Calculated properties

Compound, Symmetry, Method, Magnetic moment [μB per atom]
ZnPdO2, #131, HSE06 hybrid DFT, 0.00
Ga5V4O16(AsO4)·H2O, #1, r2SCAN meta-GGA, 0.00
Ba6Sc2Al3IrO15, P-6m2, r2SCAN meta-GGA, 0.00
AgCrP2S6, #13, r²SCAN+rVV10, 0.00
Mo2Tc2C3, #194, DFT (PBEsol), 0.00
CaMg2F6, #12, r²SCAN0, 0.00
Cs6Ga12Ge13Si4Sb5, #216, r²SCAN+rVV10, 0.00
CaGe4O9, #5, r2SCAN meta-GGA, 0.00
Rb2Se, Pnma, r2SCAN meta-GGA, 0.00
ScAg2Al5, #51, r2SCAN meta-GGA, 0.00
K2PtAu3, #166, r2SCAN meta-GGA, 0.00
Co7Pt, #225, r2SCAN meta-GGA, 1.73
Ba4Nb12O19, Pmmm, r2SCAN meta-GGA, 0.00
KSc5Ir4Au2, #123, r2SCAN meta-GGA, 0.00
Cd2SF2, #164, r²SCAN+rVV10, 0.00
MnZn2P2, #164, r2SCAN meta-GGA, 0.00